Simulation summary

We ran PET-OMAD-S (machine-learned potential) on Mo2Ru3 [P3m1] and found that its softest optical mode frequency at q = 0 (negative if unstable) is 23.88 cm^-1.
We ran MACE-MPA-0 (machine-learned potential) on triclinic Li2HSbS4 [P1] and found that its softest optical mode frequency at q = 0 (negative if unstable) is 91.72 cm^-1.
We ran MACE-MPA-0 (machine-learned potential) on rhombohedral Sr3Sb2O8 [R-3m] and found that its softest optical mode frequency at q = 0 (negative if unstable) is -109.4 cm^-1.
When rhombohedral KInBr3 [R-3] is calculated with SevenNet-l3i5 (machine-learned potential), the softest optical mode frequency at q = 0 (negative if unstable) is 32.56 cm^-1.
We ran rVV10 on monoclinic C10H8I2N2Pt [C2/c] (at 4 GPa) and found that its softest optical mode frequency at q = 0 (negative if unstable) is 21.54 cm^-1.
We ran PBEsol on tetragonal CrCo2NiN [P4/mmm] and found that its softest optical mode frequency at q = 0 (negative if unstable) is 115.5 cm^-1.
When γ-TiAl [P4/mmm] (+2.25% uniaxial strain along [110]) is calculated with LDA, the softest optical mode frequency at q = 0 (negative if unstable) is 264.4 cm^-1.
We ran PET-MAD-S 1.6 (machine-learned potential) on In4SnTe4 [Pa-3] and found that its softest optical mode frequency at q = 0 (negative if unstable) is 29.71 cm^-1.
We ran HSE06 on tetragonal Mn2CoGe [P4/mmm] (remark: doubtful: it relaxed to a cell whose proportions differ from the given one's by over 8%) and found that its softest optical mode frequency at q = 0 (negative if unstable) is 145.7 cm^-1.
When triclinic C7H9NO2S [P1] (at 2 GPa) is calculated with PET-OMAD-S+D3(BJ) (machine-learned potential), the softest optical mode frequency at q = 0 (negative if unstable) is 51.20 cm^-1.
When orthorhombic SnPtTe4 [Imma] is calculated with PET-OMat-S (machine-learned potential), the softest optical mode frequency at q = 0 (negative if unstable) is 42.53 cm^-1.
When tetragonal Pd8Ag [I4/mmm] is calculated with SevenNet-l3i5 (machine-learned potential), the softest optical mode frequency at q = 0 (negative if unstable) is 101.6 cm^-1.